{"formula": "Al2NP", "sg": "Pmc21, #26", "xc": "PBEsol", "directionally averaged hole effective mass (harmonic mean) [m0]": 0.440, "Hill shear modulus [GPa]": 64.10, "Young's modulus (Voigt–Reuss–Hill average) [GPa]": 164.7, "Poisson's ratio (Voigt–Reuss–Hill average)": 0.285, "Vickers hardness predicted by an empirical model [GPa]": 9.679}
{"formula": "Sc3Se2S", "sg": "Immm", "case": "-1% uniaxial strain along [001]", "xc": "PBEsol", "calculated band gap E_g [eV]": 0.00}